Computed values

With r2SCAN, we obtain for WCo3B2 (tungsten cobalt boride) (R-3m, No. 166) a calculated density of 11.33 g/cm^3, a signed distance to the hull of all other phases (positive above) of 107 meV per atom, a cohesive energy per atom of 5.93 eV atom⁻¹ and a DOS(E_F) of 0.44 per eV per atom.
With r2SCAN, we obtain for CaPdGa2 (Cmcm) a calculated electronic band gap of 0.00 eV.
With r2SCAN+rVV10, we obtain for RbTiCl3 (rubidium titanium chloride) (P63/mmc, No. 194) a V/N of 25.4 Å3/atom.
With PBE, we obtain for V2MoB6 (vanadium molybdenum boride) (C2/m, No. 12) a calculated density of 5.93 g/cm^3, a signed distance to the hull of all other phases (positive above) of 55 meV per atom, a cohesive energy per atom of 6.65 eV atom⁻¹ and a DOS(E_F) of 0.43 per eV per atom.
Calculations on Na2MgAlF7 weberite with HSE06 yield a calculated electronic band gap of 9.19 eV.
Calculations on TiRhAs (titanium rhodium arsenide) (Pnma, No. 62) with r2SCAN yield a magnetic moment of 0.00 μB/atom.
Calculations on Ge1 Te4 Zn2 (I-4, No. 82) with HSEsol yield a formation energy per atom of -0.34 eV atom⁻¹.
With DD-r2SCANH with spin-orbit coupling, we obtain for Br1 Ca2 Cl3 (P42nm, No. 102) a calculated electronic band gap of 7.82 eV.
Calculations on V2Fe8C (Cmmm) with r2SCAN yield a formation energy per atom of -0.06 eV atom⁻¹.
Calculations on intermetallic GdPdAu6 (Fm-3m, No. 225) with r2SCAN (remark: the magnetic order is undecided) yield a magnetic moment of 0.92 μB/atom.
Calculations on ZnBeS2 (zinc beryllium sulfide) (P3m1, No. 156) with vdW-DF3-opt2 yield a V/N of 16.9 Å3/atom.
With r2SCAN+U, we obtain for O11 Si2 V4 (P1, No. 1) an E(lowest non-FM order) − E(FM) of -1 meV per magnetic atom.
Calculations on F5 H4 K1 (P422, No. 89) with r2SCAN+rVV10 yield a calculated density of 1.83 g/cm^3, a signed distance to the hull of all other phases (positive above) of 32 meV per atom and a cohesive energy per atom of 3.47 eV atom⁻¹. When F5 H4 K1 (scheelite type, I41/a) is measured, the density is 1.7 g/cm³ (single crystal, X-ray density, single-crystal X-ray diffraction).
Calculations on KCuS (potassium copper sulfide) (P4/nmm, No. 129) with HSE06 yield a calculated smallest direct band-gap energy E_g,dir of 1.82 eV.
Calculations on Co2VGe (cobalt vanadium germanide) (Fm-3m, No. 225) with r2SCAN yield a maximum local magnetic moment of 1.20 Bohr magnetons, a magnetization of 0.75 T, a spin polarization ratio at the Fermi energy (absolute value) of 100 % and an E(lowest non-FM order) − E(FM) of 93.9 meV per magnetic atom.
With HSEsol, we obtain for TlTaSe3 (thallium tantalum selenide) (P63mc, No. 186) a calculated electronic band gap of 0.00 eV.
With r2SCAN, we obtain for c-hafnium dioxide a calculated density of 10.80 g/cm^3, a signed distance to the hull of all other phases (positive above) of 81 meV per atom and a cohesive energy per atom of 7.74 eV atom⁻¹. In experiments on HfO2 (Fm-3m), the density is 10.3 g/cm³ (fluorite, high-temperature phase). In experiments on HfO2 (monoclinic, P21/c), the cohesive energy is 7.6959 eV per atom (0 K).
Calculations on manganese thiochromite (MnCr2S4) (Imma, No. 74) with r2SCAN yield a calculated density of 3.89 g/cm^3, a signed distance to the hull of all other phases (positive above) of 68 meV per atom, a cohesive energy per atom of 4.19 eV atom⁻¹ and a DOS(E_F) of 0.01 per eV per atom.
With r2SCAN, we obtain for TlAlSCl2 (Pnma) a magnetic moment of 0.00 μB/atom.
With r2SCAN+rVV10, we obtain for Cs3LaBr6 (P21/c) a magnetic moment of 0.00 μB/atom.
With HSE06, we obtain for Cs2ThI6 (cesium thorium iodide) (Fm-3m, No. 225) a calculated electronic band gap of 3.83 eV.
With r2SCAN+rVV10, we obtain for Li2CdCl4 (Imma) a formation energy per atom of -1.82 eV atom⁻¹.
Calculations on Cs2NiAs2 (cesium nickel arsenide) (Cmcm, No. 63) with r2SCAN yield a calculated density of 4.76 g/cm^3, a signed distance to the hull of all other phases (positive above) of 202 meV per atom, a cohesive energy per atom of 2.69 eV atom⁻¹ and a DOS(E_F) of 0.43 per eV per atom.
With r2SCAN, we obtain for Cr5 Rb1 Se2 Te6 (C2/m, No. 12) a calculated density of 5.70 g/cm^3, a signed distance to the hull of all other phases (positive above) of -4 meV per atom and a cohesive energy per atom of 3.31 eV atom⁻¹.
With PBE, we obtain for tungsten(IV) selenide (WSe2) (P31m, No. 157) a magnetic moment of 0.00 μB/atom.
Calculations on C2 Ca2 Li3 N13 (C2/m, No. 12) with r2SCAN+rVV10 yield a V/N of 12.4 Å3/atom.
With r2SCAN, we obtain for intermetallic Mn2IrBe3 (P63/mmc, No. 194) a V/N of 11.2 Å3/atom.
Calculations on BaGaSi (barium gallium silicide) (P-6m2, No. 187) with r2SCAN+rVV10 yield a calculated density of 4.93 g/cm^3, a signed distance to the hull of all other phases (positive above) of -11 meV per atom, a cohesive energy per atom of 3.93 eV atom⁻¹ and a DOS(E_F) of 0.40 per eV per atom.
Calculations on RaBaTe2 (radium barium telluride) (R-3m, No. 166) with HSEsol yield a calculated smallest direct band-gap energy E_g,dir of 2.61 eV, a calculated density of 5.83 g/cm^3 and a signed distance to the hull of all other phases (positive above) of 2 meV per atom.
With r2SCAN, we obtain for Na2PbI4 (C2/m) an ion-clamped dielectric constant (r²SCAN) of 4.27.
Calculations on antifluorite dipotassium polonide with DD-r2SCANH with spin-orbit coupling yield a calculated electronic band gap of 2.67 eV.
Calculations on As1 Co1 Ge1 O6 (P42nm, No. 102) (no spin) with PBE yield a calculated density of 5.93 g/cm^3 and a cohesive energy per atom of 4.61 eV atom⁻¹.